DFT results

With ωB97M-V//ωB97X-D3(BJ), we obtain for gaseous W(tBu)Cl4 (name: (tert-butyl)tetrachlorotungsten) (remark: not checked against measurements) an adiabatic electron affinity (AEA) of 3.09 eV.
Calculations on O on C's site next to P on Si's site in 3C-SiC [F-43m] (in its lowest form at each charge) with DD-r²SCAN (remark: the pair may not be bound; not checked against measurements) yield a relaxation volume ΔV_rel of the +2 charge state, Fermi energy at the valence band edge of -0.6 Å3, a relaxation volume (charge state +2, electron reservoir at the CBM) of -1.2 Å3, a rate of change of the formation energy with equibiaxial tensile strain in (001), charge +2, Fermi level at the top of the valence band of 11 meV/%, a dE_f/dε for uniaxial stress ∥ [110] (ε > 0 in tension, q = +2, E_F = E_VBM, min. over orientations) of -63 meV/% and an upper limit over orientations of the formation energy vs. tensile strain slope, uniaxial stress along [110], charge +2, Fermi energy at the valence band edge of 74 meV/%.
Calculations on O on an inner site of N in free-standing monolayer MoSi2N4 with HSE (remark: a carrier spreads over the cell; such sites, shapes and spins missed their lab check) yield a total spin moment, charge state 0 of 1 μ_B, a d(O–Si) to the nearest neighbour at q = 0 of 1.72 Å and an O Bader charge, charge state 0 of -1.42 e.
Calculations on I⁻ production by DEA to gas-phase SiH2FI with SiH2F as the neutral fragment with CCSD(T)//ωB97X-D3(BJ) (remark: not checked against measurements) yield an E_th (thermochemical, 0 K) of 0.31 eV.